Calculations on Mg1 S2 Sn1 (Pmm2, #25) with WC (remark: doubtful: it includes the strain energy of another functional's geometry) yield an energy relative to the ordered Pmmm structure of 7.460 meV per atom.

With HISS, we obtain for Ba3Al2Ge2 (Immm) a Debye characteristic temperature from elastic data of 244.5 K.

Calculations on ordered In0.5Al0.5P0.25As0.75 (P3m1, #156) with DFT-r2SCAN yield a heat of formation of -0.5 eV/atom.

With rVV10, we obtain for As4SeS2 (R-3m) (remark: doubtful: the gap is so narrow that the bands may be crossed or inverted) a calculated direct band gap of 0.029 eV.

With DFT-PBEsol, we obtain for YNi4SnAl2 (R-3m) a volume per atom of 15 Å^3/atom.

Calculations on L10 TiRh (+2% (001) biaxial strain) with DFT-r2SCAN yield an a-axis lattice constant of 3.000 Å, a c of 3.312 Å, a crystal density of 8.401 g/cm^3, an average nearest-neighbor distance of 2.691 Å, a shortest bond length from Ti to its first coordination sphere of 2.691 Å and a maximum first-shell bond length around titanium of 3.000 Å. Experimentally, unstrained TiRh (CuAu type, P4/mmm) has a = 4.173 Å. Experimentally, unstrained TiRh (phase not stated) has a density of 8.31 g/cm³.

Calculations on Heusler TiFe2Sn (Fm-3m, #225) with DFT-HSE06 yield a calculated energy gap of 1.6 eV.

With MACE-MPA-0 (machine-learned potential), we obtain for Cd1 Mg1 O6 Zn4 (P3, #143) (-3% (0001) biaxial strain) a volume per atom of 13 Å^3/atom.

Calculations on Ag3 Au1 Ti3 (Cmcm, #63) (Cmcm ordering, 56% unlike pairs) with DFT-r2SCAN (remark: doubtful: it includes the strain energy of another functional's geometry) yield a heat of formation of -0.1 eV/atom.

Calculations on AlSbSe (P21/m) (on the lattice of AlAsSe) with rev-vdW-DF2 yield a Voigt–Reuss–Hill shear modulus of 12.44 GPa, a Young's modulus (Voigt–Reuss–Hill average) of 33.08 GPa and a polycrystalline Poisson's ratio ν (Hill average) of 0.330.

Calculations on Al7 Co2 Nb2 Ta1 (Cm, #8) (uniaxial strain ∥ [010]: -1.5%) with DFT-r2SCAN yield a maximum first-shell bond length around tantalum of 2.881 Å and a mean lateral strain ε_lat of 0.275 %.

With AM05, we obtain for Be1 Hg3 S2 Se2 (Cmm2, #35) (remark: doubtful: the gap is so narrow that the bands may be crossed or inverted) a calculated direct band gap of 0.314 eV.